Computed values

With PBE0-D3(BJ)//ωB97X-D3(BJ), we obtain for the gas-phase dissociation SnMeBr → SnMe + Br (remark: not checked against measurements) a bond dissociation energy at 0 K of 3.47 eV.
Calculations on the gas-phase dissociation MoCpCl2 → MoCl2 + Cp with B2GP-PLYP-D3(BJ)//ωB97X-D3(BJ) (remark: not checked against measurements) yield a bond dissociation energy at 0 K of 3.96 eV.
With ωB97M-V//ωB97X-D3(BJ), we obtain for the dissociation of TiCl3(OCH2CF3) into TiCl2(OCH2CF3) and Cl in the gas phase (remark: not checked against measurements) a bond dissociation energy at 0 K of 3.73 eV.
Calculations on the gas-phase dissociation LaCp3 → LaCp2 + Cp with B2GP-PLYP-D3(BJ)//ωB97X-D3(BJ) (remark: not checked against measurements) yield a bond dissociation energy at 0 K of 4.43 eV.
Calculations on homolytic cleavage of the Zr–H bond in gaseous ZrH with r2SCAN-D4//ωB97X-D3(BJ) (remark: not checked against measurements; a ground state's spin is unsure; an atom's spin-orbit lowering may be too small) yield a bond dissociation energy at 0 K of 2.89 eV.
With r2SCAN-D4//ωB97X-D3(BJ), we obtain for the gas-phase dissociation 1-C4F8 → CF3CFCFCF2 + F (parent molecule: octafluoro-1-butene) (remark: not checked against measurements) a bond dissociation energy at 0 K of 4.29 eV.
Calculations on the gas-phase dissociation SeMe(SMe) → SeMe + SMe with PBE0-D3(BJ)//ωB97X-D3(BJ) (remark: not checked against measurements) yield a bond dissociation energy at 0 K of 2.39 eV.
Calculations on the gas-phase dissociation nBu → nPr + CH2 (parent molecule: butyl radical) with B2GP-PLYP-D3(BJ)//ωB97X-D3(BJ) (remark: not checked against measurements) yield a bond dissociation energy at 0 K of 4.12 eV.